Zr-Ti-Al compound Zr3Ti2Al3 [No. 193]
functional: DFT (r2SCAN)
electron occupation of the 4d subshell per zirconium atom: 3.1
Zr 4d-band center vs. EF (occupied states): -1.19 eV
electron occupation of the 3d subshell per titanium atom: 2.8
Ti 3d-band center vs. EF (occupied states): -1.05 eV
electron occupation of the 3p subshell per aluminum atom: 2.5
Al 3p-band center vs. EF (occupied states): -1.81 eV

S5SeSn6 [No. 12]
functional: r²SCAN+rVV10
electron occupation of the 5s subshell per tin atom: 1.9
Sn 5s-band center vs. EF (occupied states): -6.33 eV
electron occupation of the 5p subshell per tin atom: 1.7
electron occupation of the 4p subshell per selenium atom: 4.5
Se 4p-band center vs. EF (occupied states): -3.87 eV
electron occupation of the 3p subshell per sulfur atom: 4.6

C10H12Cl2N2Si [No. 15]
functional: r²SCAN+rVV10
electron occupation of the 2p subshell per carbon atom: 2.9
centre of gravity of the occupied C 2p states with respect to the top of the valence band: -4.66 eV
electron occupation of the 3p subshell per chlorine atom: 5.6
centre of gravity of the occupied Cl 3p states with respect to the top of the valence band: -0.95 eV

barium strontium uranium oxide BaSr2UO6 [No. 7]
functional: DFT (r2SCAN)
electron occupation of the 2p subshell per oxygen atom: 4.9
centre of gravity of the occupied O 2p states with respect to the top of the valence band: -1.52 eV

Ni-Cu-Zn compound NiCu4Zn5 [No. 123]
functional: DFT (r2SCAN)
electron occupation of the 3d subshell per nickel atom: 9.1
Ni 3d-band center vs. EF (occupied states): -1.79 eV
electron occupation of the 3d subshell per copper atom: 9.8
Cu 3d-band center vs. EF (occupied states): -3.43 eV
electron occupation of the 3d subshell per zinc atom: 10
Zn 3d-band center vs. EF (occupied states): -7.69 eV

CsMgPO4·6H2O [No. 186]
functional: r²SCAN+rVV10
electron occupation of the 5p subshell per cesium atom: 6.0
centre of gravity of the occupied Cs 5p states with respect to the top of the valence band: -6.12 eV
electron occupation of the 1s subshell per hydrogen atom: 0.4
centre of gravity of the occupied H 1s states with respect to the top of the valence band: -6.62 eV
electron occupation of the 3p subshell per phosphorus atom: 1.1
centre of gravity of the occupied P 3p states with respect to the top of the valence band: -4.29 eV

C10H6ClNO2 [P21/c]
functional: r²SCAN+rVV10
electron occupation of the 2p subshell per carbon atom: 2.7
centre of gravity of the occupied C 2p states with respect to the top of the valence band: -4.93 eV
electron occupation of the 1s subshell per hydrogen atom: 0.7
centre of gravity of the occupied H 1s states with respect to the top of the valence band: -5.94 eV
electron occupation of the 2p subshell per oxygen atom: 4.3
centre of gravity of the occupied O 2p states with respect to the top of the valence band: -4.53 eV

Cl7OSTa [No. 62]
functional: r²SCAN+rVV10
electron occupation of the 3p subshell per chlorine atom: 5.2
centre of gravity of the occupied Cl 3p states with respect to the top of the valence band: -1.74 eV

Sr-Mg-Au-Sn compound Sr3Mg2Au3Sn [No. 38]
functional: DFT (r2SCAN)
electron occupation of the 5d subshell per gold atom: 9.8
Au 5d-band center vs. EF (occupied states): -4.76 eV
electron occupation of the 5s subshell per tin atom: 1.8
Sn 5s-band center vs. EF (occupied states): -7.06 eV
electron occupation of the 5p subshell per tin atom: 3.8
Sn 5p-band center vs. EF (occupied states): -1.96 eV

yttrium manganese germanide YMnGe3 [No. 194]
functional: DFT (r2SCAN)
electron occupation of the 4p subshell per germanium atom: 2.9
Ge 4p-band center vs. EF (occupied states): -3.80 eV

Sr2Rh3ZnGa4 [P-4m2]
functional: DFT (r2SCAN)
electron occupation of the 4p subshell per gallium atom: 2.3
Ga 4p-band center vs. EF (occupied states): -2.75 eV

potassium ruthenium indium hydride KRuInH6 [No. 149]
functional: DFT (r2SCAN)
electron occupation of the 3p subshell per potassium atom: 6.0
centre of gravity of the occupied K 3p states with respect to the top of the valence band: -13.51 eV
electron occupation of the 4d subshell per ruthenium atom: 7.5
centre of gravity of the occupied Ru 4d states with respect to the top of the valence band: -1.36 eV
electron occupation of the 5s subshell per indium atom: 1.0
centre of gravity of the occupied In 5s states with respect to the top of the valence band: -5.19 eV

B2CoFe4Si [No. 140]
functional: DFT (r2SCAN)
electron occupation of the 2p subshell per boron atom: 2.8
B 2p-band center vs. EF (occupied states): -5.02 eV

cesium rubidium potassium hydride CsRbKH3 [No. 11]
functional: r²SCAN+rVV10
electron occupation of the 1s subshell per hydrogen atom: 1.6
centre of gravity of the occupied H 1s states with respect to the top of the valence band: -0.47 eV

YScRhPd [F-43m]
functional: DFT (r2SCAN)
electron occupation of the 4d subshell per yttrium atom: 2.1
Y 4d-band center vs. EF (occupied states): -2.75 eV
electron occupation of the 3d subshell per scandium atom: 1.7
Sc 3d-band center vs. EF (occupied states): -2.37 eV
electron occupation of the 4d subshell per rhodium atom: 8.4
Rh 4d-band center vs. EF (occupied states): -2.57 eV

yttrium manganese germanide Y4Mn7Ge6 [No. 229]
functional: DFT (r2SCAN)
electron occupation of the 4d subshell per yttrium atom: 2.4
Y 4d-band center vs. EF (occupied states): -2.69 eV
electron occupation of the 3d subshell per manganese atom: 5.5
Mn 3d-band center vs. EF (occupied states): -3.46 eV
electron occupation of the 4s subshell per germanium atom: 1.5
Ge 4s-band center vs. EF (occupied states): -9.05 eV

Sr-In-Sn compound Sr2InSn2 [No. 12]
functional: DFT (r2SCAN)
electron occupation of the 5p subshell per tin atom: 3.4
Sn 5p-band center vs. EF (occupied states): -2.16 eV

C24H18Cl4N2O8 [No. 2]
functional: r²SCAN+rVV10
electron occupation of the 2p subshell per nitrogen atom: 3.1
centre of gravity of the occupied N 2p states with respect to the top of the valence band: -7.37 eV
electron occupation of the 3p subshell per chlorine atom: 5.1
centre of gravity of the occupied Cl 3p states with respect to the top of the valence band: -3.97 eV

rubidium rhodium oxide Rb3RhO3 [No. 63]
functional: DFT (r2SCAN)
electron occupation of the 4p subshell per rubidium atom: 5.9
centre of gravity of the occupied Rb 4p states with respect to the top of the valence band: -11.67 eV
electron occupation of the 4d subshell per rhodium atom: 7.4
centre of gravity of the occupied Rh 4d states with respect to the top of the valence band: -3.04 eV
electron occupation of the 2p subshell per oxygen atom: 5.0
centre of gravity of the occupied O 2p states with respect to the top of the valence band: -3.70 eV

Al2WO6 [P42/mnm]
functional: DFT (r2SCAN)
electron occupation of the 3p subshell per aluminum atom: 0.6
centre of gravity of the occupied Al 3p states with respect to the top of the valence band: -4.72 eV
electron occupation of the 5d subshell per tungsten atom: 3.0
centre of gravity of the occupied W 5d states with respect to the top of the valence band: -5.11 eV
electron occupation of the 2p subshell per oxygen atom: 5.0
centre of gravity of the occupied O 2p states with respect to the top of the valence band: -3.27 eV

GeIr5Sc2Si2 [No. 127]
functional: DFT (r2SCAN)
electron occupation of the 4p subshell per germanium atom: 2.9
Ge 4p-band center vs. EF (occupied states): -4.62 eV
electron occupation of the 3p subshell per silicon atom: 2.8
Si 3p-band center vs. EF (occupied states): -5.49 eV

CsBC3ClF9 [P213]
functional: DFT (r2SCAN)
electron occupation of the 5p subshell per cesium atom: 6.0
centre of gravity of the occupied Cs 5p states with respect to the top of the valence band: -5.32 eV
electron occupation of the 2p subshell per boron atom: 2.1
centre of gravity of the occupied B 2p states with respect to the top of the valence band: -3.13 eV
electron occupation of the 2p subshell per carbon atom: 1.6
centre of gravity of the occupied C 2p states with respect to the top of the valence band: -6.60 eV

silver magnesium gallium telluride AgMg2GaTe4 [No. 121]
functional: r²SCAN+rVV10
electron occupation of the 4d subshell per silver atom: 9.9
centre of gravity of the occupied Ag 4d states with respect to the top of the valence band: -3.34 eV
electron occupation of the 4s subshell per gallium atom: 1.1
centre of gravity of the occupied Ga 4s states with respect to the top of the valence band: -6.99 eV
electron occupation of the 4p subshell per gallium atom: 1.9
electron occupation of the 5s subshell per tellurium atom: 1.8

Ti-V-W-Cr compound TiVWCr [No. 216]
functional: DFT (r2SCAN)
electron occupation of the 3d subshell per chromium atom: 5.2
Cr 3d-band center vs. EF (occupied states): -1.62 eV

calcium iron nitride CaFeN3 [No. 51]
functional: DFT (r2SCAN)
electron occupation of the 3d subshell per iron atom: 6.4
Fe 3d-band center vs. EF (occupied states): -3.05 eV
electron occupation of the 2p subshell per nitrogen atom: 3.7
N 2p-band center vs. EF (occupied states): -5.61 eV

Y-Rh-Zn compound Y5RhZn4 [No. 123]
functional: DFT (r2SCAN)
electron occupation of the 4d subshell per yttrium atom: 2.4
Y 4d-band center vs. EF (occupied states): -1.85 eV
electron occupation of the 4d subshell per rhodium atom: 8.4
Rh 4d-band center vs. EF (occupied states): -2.34 eV
electron occupation of the 3d subshell per zinc atom: 9.9
Zn 3d-band center vs. EF (occupied states): -7.23 eV

As2NaO8Ta [No. 12]
functional: DFT (r2SCAN)
electron occupation of the 5d subshell per tantalum atom: 2.3
centre of gravity of the occupied Ta 5d states with respect to the top of the valence band: -4.81 eV
electron occupation of the 4s subshell per arsenic atom: 0.5
centre of gravity of the occupied As 4s states with respect to the top of the valence band: -9.06 eV
electron occupation of the 4p subshell per arsenic atom: 1.2
centre of gravity of the occupied As 4p states with respect to the top of the valence band: -5.12 eV

Sc6Pd5In [Immm]
functional: DFT (r2SCAN)
electron occupation of the 3d subshell per scandium atom: 1.7
Sc 3d-band center vs. EF (occupied states): -2.26 eV
electron occupation of the 4d subshell per palladium atom: 9.3
Pd 4d-band center vs. EF (occupied states): -3.60 eV
electron occupation of the 5s subshell per indium atom: 1.3
In 5s-band center vs. EF (occupied states): -6.12 eV

Na2Cd(PO4)F [Pnma]
functional: DFT (r2SCAN)
electron occupation of the 2p subshell per fluorine atom: 5.8
centre of gravity of the occupied F 2p states with respect to the top of the valence band: -2.51 eV

lithium uranium sulfide Li6US6 [No. 166]
functional: DFT (r2SCAN)
electron occupation of the 6d subshell per uranium atom: 2.9
electron occupation of the 5f subshell per uranium atom: 2.8
centre of gravity of the occupied U 5f states with respect to the top of the valence band: -1.32 eV
electron occupation of the 3p subshell per sulfur atom: 4.8
centre of gravity of the occupied S 3p states with respect to the top of the valence band: -1.74 eV

CGe2La4 [No. 64]
functional: DFT (r2SCAN)
electron occupation of the 5d subshell per lanthanum atom: 1.9
electron occupation of the 4f subshell per lanthanum atom: 0.2
La 4f-band center vs. EF (occupied states): -1.14 eV
electron occupation of the 4s subshell per germanium atom: 1.4
Ge 4s-band center vs. EF (occupied states): -7.47 eV
electron occupation of the 4p subshell per germanium atom: 3.1

InSTe [No. 63]
functional: r²SCAN+rVV10
electron occupation of the 5s subshell per indium atom: 1.0
In 5s-band center vs. EF (occupied states): -6.51 eV
electron occupation of the 5p subshell per indium atom: 1.6
electron occupation of the 5s subshell per tellurium atom: 1.8
Te 5s-band center vs. EF (occupied states): -11.52 eV
electron occupation of the 5p subshell per tellurium atom: 4.1